Simulation summary

Compound & Symmetry & Theory & Result \\
\hline
Sr$_{3}$Ni$_{2}$Al$_{7}$ & R-3m & r2SCAN meta-GGA & mean Bader charge (Sr) 1.23 e; mean Bader charge (Ni) -2.40 e; mean Bader charge (Al) 0.16 e \\
BaCrF6 & C2/m & r2SCAN+U & mean Bader charge (Ba) 1.79 e; mean Bader charge (Cr) 2.33 e; mean Bader charge (F) -0.69 e \\
Ca$_{2}$AgSi$_{3}$ & Fddd & r2SCAN meta-GGA & mean Bader charge (Ca) 1.42 e; mean Bader charge (Ag) -0.81 e; mean Bader charge (Si) -0.68 e \\
BaWO$_{4}$ & P2$_{1}$/m & r2SCAN meta-GGA & mean Bader charge (Ba) 1.67 e; mean Bader charge (W) 3.05 e; mean Bader charge (O) -1.18 e \\
Ni14ZnAl & Amm2 & r2SCAN meta-GGA & mean Bader charge (Ni) -0.15 e; mean Bader charge (Zn) 0.04 e; mean Bader charge (Al) 2.02 e \\
Ca$_{6}$V$_{2}$N$_{6}$H & R-3 & r2SCAN meta-GGA & mean Bader charge (Ca) 1.46 e; mean Bader charge (V) 1.37 e; mean Bader charge (N) -1.78 e; mean Bader charge (H) -0.80 e \\
Li$_{2}$CaZrS$_{4}$ & P2/m & r2SCAN meta-GGA & mean Bader charge (Li) 0.91 e; mean Bader charge (Ca) 1.48 e; mean Bader charge (Zr) 2.22 e; mean Bader charge (S) -1.38 e \\
Y2NiSb & Amm2 & r2SCAN meta-GGA & mean Bader charge (Y) 1.60 e; mean Bader charge (Ni) -1.51 e; mean Bader charge (Sb) -1.69 e \\
C$_{4}$H$_{16}$Mn$_{2}$N$_{2}$O$_{14}$P$_{2}$ & P2$_{1}$/c & r2SCAN+U+rVV10 & mean Bader charge (N) -1.18 e; mean Bader charge (H) 0.45 e; mean Bader charge (Mn) 1.60 e; mean Bader charge (C) 1.04 e; mean Bader charge (P) 3.86 e; mean Bader charge (O) -1.42 e \\
Sc3RuGa3Ge2 & P-62m & r2SCAN meta-GGA & mean Bader charge (Sc) 1.54 e; mean Bader charge (Ru) -1.38 e; mean Bader charge (Ga) -0.06 e; mean Bader charge (Ge) -1.54 e \\
CsFeI$_{4}$ & Ccce & r2SCAN+U+rVV10 & mean Bader charge (Cs) 0.84 e; mean Bader charge (Fe) 1.14 e; mean Bader charge (I) -0.50 e \\
Ba$_{2}$NiCu & R3m & r2SCAN+rVV10 & mean Bader charge (Ba) 0.74 e; mean Bader charge (Ni) -0.81 e; mean Bader charge (Cu) -0.67 e \\
PuCuIn$_{5}$ & P4/mmm & r2SCAN meta-GGA & mean Bader charge (Pu) 1.04 e; mean Bader charge (Cu) -0.39 e; mean Bader charge (In) -0.13 e \\
Na$_{2}$AmS$_{3}$ & C2/m & r2SCAN meta-GGA & mean Bader charge (Na) 0.86 e; mean Bader charge (Am) 1.80 e; mean Bader charge (S) -1.18 e \\
IrPt$_{3}$Si$_{4}$ & Pm & r2SCAN meta-GGA & mean Bader charge (Ir) -1.35 e; mean Bader charge (Pt) -1.17 e; mean Bader charge (Si) 1.22 e \\
La6Pt13Al4 & Im-3m & r2SCAN meta-GGA & mean Bader charge (La) 1.60 e; mean Bader charge (Pt) -1.31 e; mean Bader charge (Al) 1.86 e \\
Fr$_{2}$SnPo$_{3}$ & C2/m & r2SCAN+rVV10 & mean Bader charge (Fr) 0.76 e; mean Bader charge (Sn) 0.54 e; mean Bader charge (Po) -0.69 e \\
ScRuRhAl & Pmmm & r2SCAN meta-GGA & mean Bader charge (Sc) 1.53 e; mean Bader charge (Ru) -1.62 e; mean Bader charge (Rh) -1.60 e; mean Bader charge (Al) 1.69 e \\
Cu$_{2}$In$_{2}$Te$_{3}$S & C2 & r2SCAN+rVV10 & mean Bader charge (Cu) 0.31 e; mean Bader charge (In) 0.91 e; mean Bader charge (Te) -0.51 e; mean Bader charge (S) -0.90 e \\
Cs2Zn3SnAs4 & C222 & r2SCAN+rVV10 & mean Bader charge (Cs) 0.76 e; mean Bader charge (Zn) 0.54 e; mean Bader charge (Sn) 0.75 e; mean Bader charge (As) -0.97 e \\
NiAuGa & C2/m & r2SCAN meta-GGA & mean Bader charge (Ni) -0.06 e; mean Bader charge (Au) -0.50 e; mean Bader charge (Ga) 0.55 e \\
K$_{2}$UB$_{2}$O$_{7}$ & C2/c & r2SCAN meta-GGA & mean Bader charge (K) 0.88 e; mean Bader charge (U) 3.07 e; mean Bader charge (B) 2.42 e; mean Bader charge (O) -1.38 e \\
CsAgPb2Cl7 & I-4m2 & r2SCAN+rVV10 & mean Bader charge (Cs) 0.89 e; mean Bader charge (Ag) 0.69 e; mean Bader charge (Pb) 1.40 e; mean Bader charge (Cl) -0.62 e \\
ScMn$_{3}$C$_{2}$ & Amm2 & r2SCAN meta-GGA & mean Bader charge (Sc) 1.53 e; mean Bader charge (Mn) 0.59 e; mean Bader charge (C) -1.65 e \\